r2SCAN+rVV10 predicts that ordered Ba0.5Sr0.5Cu [P-3m1] has a volume of 32.6 Å³/atom.

DFT (r2SCAN) gives Be-vacancy-assisted migration of Be-site Ca in BeO [P63mc] (wurtzite, q=-2) a migration barrier (within the (0 0 1) plane) of 2.25 eV and a upper bound on the migration barrier (in all three dimensions) of 2.46 eV.

r2SCAN with HSE06 band edges gives P at the N position in Cs(NH3)NH2 [Pnma] (site 4c at 0.14 0.25 0.38, in equilibrium with the phases into which the crystal would decompose) a formation energy with Fermi level at valence band top (charge +1) of -0.39 eV and a formation energy with Fermi level at valence band top (charge 0) of 0.55 eV.

r2SCAN with HSE06 band edges gives Ni at the Al position in BaAl2O(BO3)2 [R32] a unpaired electrons (charge +1) of 4, a unpaired electrons (charge 0) of 3, a unpaired electrons (charge -1) of 2 and a unpaired electrons (charge -2) of 1.

r2SCAN+rVV10 gives La2GeBrCl [P3m1] a volume of 31.4 Å³/atom.

r2SCAN+rVV10 with HSE06 band edges gives As on S's site in Tl3SbS3 [R3m] (remark: further charges may be stable) a unpaired electrons (charge +2) of 1, a unpaired electrons (charge +1) of 0.00 and a unpaired electrons (charge -1) of 0.00.

DFT (r2SCAN) gives a monoclinic wolframite-type CuWO4(110) slab (outermost layer O, subsurface O) a calculated gap at face of 0.71 eV.

DFT (r2SCAN) gives a dilute Ta dopant in Pd7Se2 [P21/c] (remark: it replaces Se) a heat of solution at saturation of 1.39 eV and a change of volume of 3.4 Å³ per solute atom.